r²SCAN run on InGaZnO4 quenched into the amorphous state at 270 K ps⁻¹, O atom (bonded to 3 In and 1 Ga; 3.53 Å from the defect) at interstitial H (charge +1; as a hydroxyl; nearest metals Ga at 2.6 Å, Zn at 2.7 Å, In at 2.7 Å, In at 3.0 Å and In at 3.0 Å) (remark: such values missed their lab check; a learned potential made the glass; includes a lasting rearrangement of the glass) finished: quadrupole coupling C_Q of ¹⁷O = -2.89 MHz, field-gradient asymmetry η = 0.44